| Compound | Symmetry | System | Method | Result |
|---|---|---|---|---|
| CaCd2P2 | C2/m | - | PET-OMAD-S (machine-learned potential) | arithmetic mean of the Voigt and Reuss shear moduli 34.80 GPa; Young's modulus (Voigt–Reuss–Hill average) 87.81 GPa; ν_VRH 0.262; longitudinal sound speed in the polycrystalline material 4.637 km/s; v_t (polycrystal) 2.634 km/s; Debye temperature derived from elastic moduli 312.8 K |
| niobium iron antimonide | F-43m | - | PBEsol | arithmetic mean of the Voigt and Reuss shear moduli 87.29 GPa; Young's modulus (Voigt–Reuss–Hill average) 226.2 GPa; elastic stiffness constant C11 342.0 GPa; elastic stiffness constant C12 105.4 GPa; elastic stiffness constant C44 71.08 GPa |
| AuAg2In | P-6m2 | - | r²SCAN | arithmetic mean of the Voigt and Reuss shear moduli 21.30 GPa; Young's modulus (Voigt–Reuss–Hill average) 59.23 GPa; elastic stiffness constant C11 106.7 GPa; elastic stiffness constant C12 77.05 GPa; elastic stiffness constant C13 77.12 GPa; elastic stiffness constant C33 140.8 GPa |
| rock-salt SrS | Fm-3m | at 6 GPa | PBEsol | arithmetic mean of the Voigt and Reuss shear moduli 40.82 GPa; Young's modulus (Voigt–Reuss–Hill average) 104.3 GPa; elastic stiffness constant C11 185.5 GPa; elastic stiffness constant C12 24.37 GPa; elastic stiffness constant C44 24.94 GPa |